First-principles data

* double perovskite LiLa₂TaO₆, [100], [010] shear strain component = +3.6%: DFT (PBEsol) calculated band-gap energy 3.9 eV